DFT results

When a surface Mo atom (bonded to H, O and 10 Mo, and to Si of the adsorbate; 1.1 Å below the adsorbate-free surface's top heavy atom) beside reacted trisilylamine (split into H6NSi3 (on Mo and O) and 3 × H (on Mo)) on Mo(110), with half a layer of O in threefold hollows (2×1) (coverage 0.89 per nm²) is calculated with PBEsol ΔSCF on r2SCAN+rVV10 geometries (remark: its lab check passed, but had no case like this; other products may be lower), the binding energy E_b of the molybdenum 3d5/2 level with respect to the Fermi energy after calibration to one experimental line is 227.92 eV and the Mo 3d5/2 chemical shift referenced to the substrate's own Mo 3d5/2 line is 0.02 eV. We ran r2SCAN with HSE06 band edges + a hydrogenic model with r2SCAN's band mass on Cl on the N site (ClN) in wurtzite indium mononitride (growth conditions Δμ_Cl = -1.95 eV and Δμ_N = -0.2 eV, measured from the elemental solids or gases) (remark: an unsure finite-size correction; not converged with the cell's size; not checked against measurements) and found that its defect formation energy ΔH_D,q (q = +1, E_F = E_V) is -0.66 eV and its defect formation energy ΔH_D,q (q = 0, E_F = E_V) is 0.01 eV. We ran ωB97X-D3(BJ) on gaseous MoCp⁻ (septet, anion of: (cyclopentadienyl)molybdenum) and found that its Mo Hirshfeld charge is -0.41 e, its q_Hirshfeld(Cp) is -0.59 e, its spin population (Hirshfeld) of the molybdenum atom is 5.53 and its total Hirshfeld spin population of the C5H5 fragment is 0.47. When layered hexagonal Al0.75Sc0.25N doped with 8.33 cat% Ga, held flat (Al32Sc12Ga4N48 SQS supercell, one configuration, coherent with wurtzite (0001) at -3% biaxial strain) is calculated with DFT-LDA (remark: not checked against measurements), the ΔE vs. wurtzite film is 520.1 meV per formula unit. When Ta on Al's site in YAG (Y3Al5O12) [Ia-3d] (on the 16a site with 6 O neighbours at a mean 1.92 Å) is calculated with r2SCAN meta-GGA (remark: the spin is unsure), the number of unpaired spins in charge state +2 is 0.0, the number of unpaired spins in charge state +1 is 1, the number of unpaired spins in charge state -1 is 1, the local magnetic moment on the Ta atom in charge state +1, within its PAW sphere is 0.72 μ_B and the local magnetic moment on the Ta atom in charge state -1, within its PAW sphere is 0.63 μ_B. We ran HSE06-D3(BJ)//r2SCAN+rVV10 on the reaction O-SiHMe2* + H → O-SiHMe(CH2)* + H2 (hydrogen abstraction by a radical; following O-H* + SiH2Me2 → O-SiHMe2* + H2; the grafted Si is bonded to one O of the surface) on α-cristobalite SiO2(101) with a single-silanol density of 4.9 nm⁻² (calculated in a cell of 1.63 square nanometers) (remark: not checked against measurements) and found that its ΔE from infinitely separated reactants to infinitely separated products is 0.04 eV, its energy change on going from infinitely separated reactants to surface-bound products, before any desorb is 0.01 eV and its desorption energy of the gaseous byproduct is 0.03 eV. When the band of the antisymmetric Mo-F stretch of F bonded to Mo (mixed with the wag of NH2 bonded to Si; motion of the slab's own bonds; 5 modes per cell) at the reacting site before the step N-MoF5* + N2H4 → N-MoF4(NHNH2)* + HF (earlier: MoF6 binds at N-H and loses F as HF; one surface proton had also moved) on β-Si3N4(0001) with 6.0 NH2/nm² and 6.0 NH/nm² (cell covering 1.5 square nanometres) is calculated with r2SCAN+rVV10, the d_avg of the bonds involved in the stretching mode is 1.901 Å and the bond-projected interatomic force constant in Cartesian coordinates is 16.9 eV/Å². We ran HSE06 on r2SCAN geometries on an O atom (bonded to 2 Ga and 1 Zn at 1.81 to 1.99 Å) in amorphous InGaZnO4 of low density (4.75 g/cm³) (defect-free, quenched sample 6) (remark: such values missed their lab check; a learned potential made the glass) and found that its ¹⁷O QCC (C_Q) is 5.05 MHz. When CCHCH(O)CH2CC* → CCCH2CH(O)CC* + H* on W(110) is calculated with optB88-vdW//rev-vdW-DF2 (remark: the same calculation in rev-vdW-DF2 missed its lab check), the energy barrier for the surface reaction from the adsorbed initial state is 0.93 eV. When gaseous RuI(CO) (name: carbonyliodoruthenium) is calculated with ωB97M-V//ωB97X-D3(BJ) (remark: a ground state's spin is unsure), the weight of I-centered 5p orbitals in the vertical-ionization hole orbital is 80 %, the weight of Ru-centered 4d orbitals in the vertical-ionization hole orbital is 14 % and the root-mean-square (RMS) radius of the orbital from which the electron is removed in vertical ionization is 2.0 Å. When an Y_Hf–V_O pair at the 180° domain wall lying in the (010) plane of the polar o-phase (Pca2₁) of HfO2 (for a complex in the +1 charge state at (0, 0, 0) and (0.25, -0.25, -0.25) of the nonpolar parent cell, one per 53 Å² of wall, 3-fold oxygen site, tetragonal distortion inverted, polar layers in registry, Pbca-like wall advancing as O moves through the cation plane) is calculated with r2SCAN on r2SCAN+rVV10 geometries (remark: not checked against measurements), the activation energy for motion of an equal area of pristine domain wall is 0.856 eV. We ran ωB97M-V//ωB97X-D3(BJ) on the reaction TeCl4(g) → TeCl3(g) + Cl(g) (remark: not checked against measurements) and found that its energy required to break the bond at T = 0 K is 2.47 eV. When CHC* → C2* + H* on Ru(0001) is calculated with rev-vdW-DF2, the breaking C-H bond distance at the TS is 1.60 Å, the modulus of the imaginary harmonic frequency of the transition structure on a rigid slab is 955 cm^-1, the net Bader charge on the adsorbate in the activated complex is -0.89 e and the ΔE_ZPE‡ for the forward reaction is -0.15 eV. We ran DFT (PBEsol) on a single Si vacancy at the mixed Ni/Si-terminated NiSi(010) surface (MnP type) (non-reconstructed surface) (remark: the same calculation in r2SCAN missed its lab check on pure metals' adatoms; its lowest form is 2 × Si vacancy plus Si on Ni's site plus Ni adatom; a lower form of the defect may exist; this ideal face wouldn't be stable in equilibrium) and found that its migration barrier parallel to [100] is 0.79 eV, its E_a of diffusion ∥ [100], formation energy included, stoichiometric crystal at 300 °C is 1.66 eV, its transition state energy E_TS along [100] with the unreconstructed defect as the energy zero is 0.56 eV, its energy barrier to migration at right angles to [100] is 1.03 eV, its Arrhenius activation energy for diffusion (formation + migration) at right angles to [100], stoichiometric material at 300 °C is 1.91 eV and its E_TS − E(unreconstructed defect) for migration across [100] is 0.80 eV. When an In atom (bonded to 6 O at 2.10 to 2.28 Å) in amorphous phase of In-Ga-Zn-O with 10:1:1 cation stoichiometry (defect-free, melt-quenched sample 2) is calculated with r2SCAN with semicore states (remark: such values missed their lab check, which had only other elements; a learned potential made the glass), the ¹¹⁵In quadrupolar coupling constant C_Q is 85 MHz. We ran r2SCAN ΔSCF on r2SCAN+rVV10 geometries on a Zn atom (bonded to 2 C, and to O of the surface) of intact adsorbed ZnEt2 on hydroxylated α-Al2O3(0001), with 15.3 bridging OH per nm² (coverage 0.73 per nm²) (remark: its lab check passed, but had no case like this; its calibration, in a metal, may not carry over) and found that its Zn 2p3/2 binding energy (referenced to the vacuum level of the adsorbate-free surface, calibrated to one measured line) is 1026.01 eV. We ran vdW-DF2 on SiCl4 on the bare IrO2(110) surface (coverage 0.83 per nm², reacted: split into SiCl3 (on Ir and O) and Cl (on Ir), 1 Si-Cl bond opened) (remark: the same calculation in r2SCAN+rVV10 missed its lab check; the thin slab distorts; other products may be lower) and found that its reactive adsorption energy from the gas (negative if exothermic) is -3.15 eV. When a Hf atom (in Cl3Hf; bonded to 3 Cl, and to 3 F of the surface) of reacted HfCl4 (split into Cl3FHf (with F from the slab, on F) and Cl (on Si)) on Si(100)-(2×1) with two F atoms per dimer, one at each end (coverage = 0.85/nm2) is calculated with r2SCAN ΔSCF on r2SCAN+rVV10 geometries (remark: not checked against measurements; other products may be lower; less sure for a transition metal in a compound), the Hf 4f7/2 chemical shift referenced to the hafnium atom bonded to 4 Cl in the free HfCl4 molecule is -0.86 eV, the initial-state contribution to the Hf 4f7/2 core-level shift relative to Hf bonded to 4 Cl in gas-phase HfCl4 is 0.18 eV and the screening contribution to the Hf 4f7/2 binding energy shift with respect to Hf bound to 4 Cl atoms in gaseous HfCl4 is -1.04 eV. We ran r2SCAN+rVV10 on an adatom of Ti on free-standing monolayer SnO (remark: a further charge may be stable) and found that its lowest-energy charge state for a mid-gap Fermi level is 1 e. When polar orthorhombic (Pca21) HfO2 with Sm on 6.25% of the cation sites and compensating vacancies on 1.56% of the O sites (stress-free, one quasi-random Hf30Sm2O63 cell) is calculated with r2SCAN+rVV10, the mass density is 10.286 g/cm³ and the effective frequency of the polar phonons is 301 cm^-1. We ran optB88-vdW//rev-vdW-DF2 on Nb3Si2 [P4/mbm, tetragonal] and found that its heat of formation at 298 K from harmonic phonons is -0.558 eV/atom. When interstitial O in TiN [Fm-3m] (most stable site, O next to 4 Ti and 4 N, O taken from O2 gas) is calculated with r2SCAN meta-GGA (remark: not checked against measurements), the dissolution energy neglecting zero-point vibrations is 1.98 eV and the ZPE-corrected solution energy is 2.06 eV. When an In atom (bonded to 5 O at 2.08 to 2.25 Å) in amorphous In-Ga-Zn oxide (In:Ga:Zn = 2:1:1) (defect-free, quenched sample 6) is calculated with HSE06 on r2SCAN geometries (remark: such values missed their lab check, which had only other elements; a learned potential made the glass), the ¹¹⁵In quadrupolar coupling constant C_Q is -177 MHz. We ran rev-vdW-DF2 on Br-doped Cu(110) (one substitutional dopant, site 3.7 Å below the surface) (remark: this method missed its lab check on pure metals) and found that its E_sub (Br from HBr(g) − ½H2(g), Cu to Cu(s)) is 2.17 eV.